Simulation summary

Compound, Symmetry, Case, Theory, Remark, Result, experimental value
tetradymite-type Sb2SeTe2, R-3m, "+3% uniaxial strain along [11-20], other dimensions held", LDA, -, lowest q = 0 optical phonon frequency ν_opt (minus sign if imaginary) 46.70 cm⁻¹, -
Zn4S2SeTe, P3m1, -, PBE, doubtful: the gap is so narrow that the bands may be inverted, hole effective mass mh* harmonically averaged over directions 0.235 m_0, -
ordered Ge0.2Si0.8C, "Cm, monoclinic", -, PBE, -, mean Ge-site bond distance (CN = 4) 1.978 Å, -
PbFe2ZrO6, "R3, rhombohedral", -, PBE, -, cell volume per atom 12.3 A^3/atom, -
LuZn3PAs2, "P-6m2, hexagonal", uniaxially strained by +0.5% along [0001], PET-OMAD-S (machine-learned potential), -, cell volume per atom 24.6 A^3/atom, -
LiAu2Sb2, "I4/mmm, tetragonal", -, r2SCAN+SOC, doubtful: it includes the strain energy of another functional's geometry, formation enthalpy -0.07 eV atom⁻¹, -
TiWTaC3, "P3m1, trigonal", -1.5% (0001) biaxial strain, PET-MAD-S 1.6 (machine-learned potential), -, cell volume per atom 10.4 A^3/atom, -
Cu2In3Sn, "Amm2, orthorhombic", -, PET-OMat-S (machine-learned potential), -, formation enthalpy 0.07 eV atom⁻¹, -
ScGe2SbTe5, "P3m1, trigonal", uniaxially strained by +3.6% along [11-20], r2SCAN0, "doubtful: the step to a band edge, which was taken from another method's bands, may not hold here", calculated band gap 1.14 eV, -
In2AlP2Sb, "P3m1, trigonal", -, PBEsol, -, cell volume per atom 26.3 A^3/atom, -
In3Ga3Al2As8, P3m1, -, PET-OMat-S (machine-learned potential), without LO-TO splitting, top zone-centre optical mode 348 cm⁻¹, -
HfSnS2Se2, "P3m1, trigonal", +1% (0001) biaxial strain, optB88-vdW, -, calculated band gap 0.32 eV, -
Pd4GeGa, P-6m2, -, MACE-MPA-0 (machine-learned potential), -, cell volume per atom 15.2 A^3/atom, -
Lu4Ni13B4, Cmmm, -, PBE, -, magnetic moment per atom 0.00 Bohr magnetons per atom, -
dreyerite (BVO), -, +1.2% (001) biaxial strain, LDA, -, calculated band gap 2.75 eV, -
Al, Fm-3m, -, SevenNet-0 (machine-learned potential), -, Voigt–Reuss–Hill shear modulus 22.25 GPa; E_VRH 61.13 GPa; Voigt-Reuss-Hill Poisson ratio ν_VRH 0.374; isotropic aggregate VP 6.368 km/s; transverse sound velocity vt of the polycrystalline aggregate 2.859 km/s; Debye temperature (elastic) 377.4 K, "shear modulus = 25 GPa (fcc, 298 K), Young's modulus = 68.9 GPa (wire), Poisson's ratio = 0.34 (bulk), longitudinal speed of sound = 6.35 km/s (commercial-purity 2S-O), transverse speed of sound = 3.111 km/s (298 K, quasi-isotropic), Debye temperature = 395 K (fcc)"
PbSi7C8, "P3m1, trigonal", uniaxially strained by -3% along [0001], MACE-MPA-0 (machine-learned potential), -, cell volume per atom 11.3 A^3/atom, -
Ba2GaTaO6, "P4/mmm, tetragonal", -, PBE, without LO-TO splitting, top zone-centre optical mode 684 cm⁻¹, -
NbW3Se8, -, "atomically thin sheet, with the lattice vectors of NbW3S8", PBEsol, -, density of states within about 0.2 eV of the Fermi energy 0.432 states/eV per atom, -
ordered Hf0.5Ti0.5SSe, -, "atomically thin sheet, in-plane εxx = εyy = -0.8%", optB86b-vdW, -, electron affinity 5.59 eV, -
LaScAl2O6, Imm2, +1.5% uniaxial strain along [001], WC, -, calculated band gap 3.59 eV, -
HfSiN2O, "Cc, monoclinic", -, PBEsol, without LO-TO splitting, top zone-centre optical mode 998 cm⁻¹, -
MnRuCo2Pb2, "P-3m1, trigonal", "uniaxial strain ∥ [1-100]: +1.5%, transverse dimensions constant", r2SCAN, -, density of states within about 0.2 eV of the Fermi energy 0.491 states/eV per atom; electron spin polarization in an energy window around EF 7.85 %; maximum site-projected spin moment 3.781 μB, -
NaCl-type barium telluride, -, -, PBE, without LO-TO splitting, top zone-centre optical mode 89 cm⁻¹, -